Si5C in P3m1, +0.8% biaxial strain in the (0001) plane by Tersoff (force field) → strain energy E$_{s}$ 1.523 meV atom⁻¹, average of the two in-plane principal stresses (tension taken as positive) 1.845 GPa
orthorhombic MgRhZn in Amm2, #38, +2% biaxial strain in the (100) plane by HSE06 hybrid DFT → cell volume per atom 15.1 Å³ per atom
monoclinic ordered Fr$_{2}$Se$_{0.5}$S$_{2.5}$ in Cm, #8 by r2SCAN meta-GGA → density ρ 5.019 g/cm³, avg. NN distance r$_{NN}$ 2.723 Å, cell length a 11.45 Å, lattice constant b 7.841 Å, unit-cell parameter c 8.337 Å, conventional unit-cell parameter β 90.68 degrees
hexagonal Co$_{3}$Si in P6$_{3}$/mmc, #194, -2.4% uniaxial strain along [0001] by PET-MAD-S 1.6 (machine-learned potential) (remark: without LO-TO splitting) → highest Γ-point phonon frequency 420 cm⁻¹